Simulation summary

compound & symmetry & case & theory & result \\
\hline
K2PdC2 & P-3m1 & - & r2SCAN & lattice contribution to the thermal conductivity at 300 K, maximized over direction (Boltzmann equation, r2SCAN functional) 15.30 W/m·K \\
monoclinic Mg$_3$Se$_2$S & Cc & - & r²SCAN+rVV10 & lattice contribution to the thermal conductivity at 300 K, maximized over direction (Boltzmann equation, r2SCAN functional) 13.41 W/m·K \\
orthorhombic AgMg$_2$GaS$_4$ & Pmn2$_1$ & temperature: 300 & r²SCAN+rVV10 & lattice contribution to the thermal conductivity at 300 K, maximized over direction (Boltzmann equation, r2SCAN functional) 2.73 W/m·K; direction-averaged phonon thermal conductivity of the isotopically pure crystal at 300 K from the Boltzmann transport equation with r2SCAN 2.71 W/m·K; four-phonon scattering fraction for heat-carrying modes at 300 K from the Boltzmann transport equation with r2SCAN 18.4 %; Λ at κ$_{cum}$/κ$_L$ = 0.5 (r2SCAN phonon BTE, 300 K) 70.6 nm; lattice thermal conductivity along the a axis at 300 K from the Boltzmann transport equation with r2SCAN 2.68 W/m·K; lattice contribution to the thermal conductivity along b at 300 K (Boltzmann transport, r2SCAN meta-GGA) 2.64 W/m·K \\
Mg5Se4S & Immm & - & r2SCAN & lattice contribution to the thermal conductivity at 300 K, maximized over direction (Boltzmann equation, r2SCAN functional) 6.34 W/m·K \\
pyrochlore lanthanum stannate & - & - & r2SCAN & lattice contribution to the thermal conductivity at 300 K, maximized over direction (Boltzmann equation, r2SCAN functional) 7.33 W/m·K \\
rhombohedral Ca$_4$TeSe$_3$ & R3m & - & r²SCAN+rVV10 & lattice contribution to the thermal conductivity at 300 K, maximized over direction (Boltzmann equation, r2SCAN functional) 2.95 W/m·K \\
tetragonal Ag$_2$ZnSiSe$_4$ & I$\bar{4}$ & - & r2SCAN & lattice contribution to the thermal conductivity at 300 K, maximized over direction (Boltzmann equation, r2SCAN functional) 0.60 W/m·K \\
orthorhombic RbMoSbO$_6$ & Ima2 & - & r2SCAN & lattice contribution to the thermal conductivity at 300 K, maximized over direction (Boltzmann equation, r2SCAN functional) 2.43 W/m·K \\
rhombohedral In$_6$TeO$_{12}$ & R$\bar{3}$ & - & r2SCAN & lattice contribution to the thermal conductivity at 300 K, maximized over direction (Boltzmann equation, r2SCAN functional) 6.22 W/m·K \\
orthorhombic MgZnSe$_2$ & Pmn2$_1$ & - & r²SCAN+rVV10 & lattice contribution to the thermal conductivity at 300 K, maximized over direction (Boltzmann equation, r2SCAN functional) 13.89 W/m·K \\
orthorhombic K$_2$CuP & Cmcm & - & r2SCAN & lattice contribution to the thermal conductivity at 300 K, maximized over direction (Boltzmann equation, r2SCAN functional) 2.00 W/m·K \\
CdHfO3 & R-3 & temperature: 300 & r2SCAN & lattice contribution to the thermal conductivity at 300 K, maximized over direction (Boltzmann equation, r2SCAN functional) 7.57 W/m·K; direction-averaged phonon thermal conductivity of the isotopically pure crystal at 300 K from the Boltzmann transport equation with r2SCAN 7.03 W/m·K; four-phonon scattering fraction for heat-carrying modes at 300 K from the Boltzmann transport equation with r2SCAN 7.9 %; Λ at κ$_{cum}$/κ$_L$ = 0.5 (r2SCAN phonon BTE, 300 K) 75.6 nm; lattice thermal conductivity along the a axis at 300 K from the Boltzmann transport equation with r2SCAN 7.57 W/m·K; lattice contribution to the thermal conductivity along b at 300 K (Boltzmann transport, r2SCAN meta-GGA) 7.57 W/m·K \\
stannite-type Cu$_2$CdGeTe$_4$ & - & temperature: 300 & r²SCAN+rVV10 & lattice contribution to the thermal conductivity at 300 K, maximized over direction (Boltzmann equation, r2SCAN functional) 5.53 W/m·K; direction-averaged phonon thermal conductivity of the isotopically pure crystal at 300 K from the Boltzmann transport equation with r2SCAN 5.21 W/m·K; four-phonon scattering fraction for heat-carrying modes at 300 K from the Boltzmann transport equation with r2SCAN 17.5 %; Λ at κ$_{cum}$/κ$_L$ = 0.5 (r2SCAN phonon BTE, 300 K) 99.0 nm; lattice thermal conductivity along the a axis at 300 K from the Boltzmann transport equation with r2SCAN 5.53 W/m·K; lattice contribution to the thermal conductivity along b at 300 K (Boltzmann transport, r2SCAN meta-GGA) 5.53 W/m·K \\
tetragonal ZnIn$_2$SnP$_4$ & I$\bar{4}$2m & - & r2SCAN & lattice contribution to the thermal conductivity at 300 K, maximized over direction (Boltzmann equation, r2SCAN functional) 39.03 W/m·K \\
orthorhombic cobalt(III) oxide (Co$_2$O$_3$) & Pbcn & - & r2SCAN & lattice contribution to the thermal conductivity at 300 K, maximized over direction (Boltzmann equation, r2SCAN functional) 64.70 W/m·K \\
rhombohedral aluminum carbide & - & - & r²SCAN+rVV10 & lattice contribution to the thermal conductivity at 300 K, maximized over direction (Boltzmann equation, r2SCAN functional) 29.50 W/m·K; relative increase in κ$_{ph}$ at T = 300 K with all elements monoisotopic (r²SCAN including dispersion forces) 0.18 % \\